As$_2$Fe$_6$P [P$\bar{6}$] by r2SCAN meta-GGA -> total magnetic moment per atom 1.28 Bohr magnetons per atom
Mn$_3$Sn(0001) slab [P6$_3$/mmc], 6.4-Å-thick slab by DFT (PBEsol) -> total magnetic moment per atom 1.46 Bohr magnetons per atom
CoFe(10$\bar{1}$0) slab [R$\bar{3}$m], 4.3-Å-thick slab by DFT (PBE) -> total magnetic moment per atom 2.24 Bohr magnetons per atom
bcc Fe(001) slab, 5.7-Å-thick slab by RPBE -> total magnetic moment per atom 2.79 Bohr magnetons per atom
HfS$_4$V [C2/m] by DFT (PBE) -> total magnetic moment per atom 0.17 Bohr magnetons per atom
F$_{12}$K$_4$Mg$_3$Ni [Im$\bar{3}$m] by DFT (PBEsol) -> total magnetic moment per atom 0.10 Bohr magnetons per atom
Co$_2$Pd$_4$Si$_3$ [Amm2] by DFT (PBE) -> total magnetic moment per atom 0.09 Bohr magnetons per atom
Pd, thin film exposing the (111) face, ~9 Å thick, outermost Pd replaced by Co by DFT (PBE) -> total magnetic moment per atom 1.14 Bohr magnetons per atom
ordered Co$_2$Si$_{0.5}$Ge$_{0.5}$(010) slab [P2$_1$/m], 5.6-Å-thick slab by DFT-LDA -> total magnetic moment per atom 0.59 Bohr magnetons per atom
CoNiRu$_2$ [Pmmm] by DFT (PBE) (remark: doubtful) -> total magnetic moment per atom 0.35 Bohr magnetons per atom
Ni(001) slab [Fm$\bar{3}$m], 6.9-Å-thick slab by WC -> total magnetic moment per atom 0.67 Bohr magnetons per atom
Fe$_2$NiRu(110) slab [P4/mmm], 4.2-Å-thick slab by LDA (VWN) -> total magnetic moment per atom 1.70 Bohr magnetons per atom
tetrataenite (FeNi), (110) facet, 8.7-Å-thick slab by r2SCAN meta-GGA -> total magnetic moment per atom 1.82 Bohr magnetons per atom
Tl2VCS [P-6m2], (11-20) surface, 3.5 Å film by DFT (PBEsol) -> total magnetic moment per atom 0.20 Bohr magnetons per atom
InSe$_4$V [P2/m] by PBE+D3(BJ) -> total magnetic moment per atom 0.07 Bohr magnetons per atom
NiAs-type CrSb by DFT (PBEsol) -> total magnetic moment per atom 1.31 Bohr magnetons per atom